| formula | space group | case | theory | remark | surface energy [J/m2] | experiment |
|---|---|---|---|---|---|---|
| GaAuPAs(11-20) surface | R3m | slab thickness = 5.8 Å | PET-OMAD-S (machine-learned potential) | - | 0.49 | - |
| HfZr | P-6m2 | (11-20) surface, 7.9 Å film | PET-OMat-S (machine-learned potential) | - | 1.76 | - |
| titanium dioxide (anatase) | - | (100) surface plane, slab thickness = 7.6 Å | PBEsol | doubtful: it includes the strain energy of another functional's geometry | 0.63 | TiO2 (anatase, I41/amd): mean surface energy = 0.7 J/m² |
| CuLaSbO(100) surface | P4/nmm | slab thickness = 6.1 Å | MACE-MPA-0 (machine-learned potential) | - | 0.85 | - |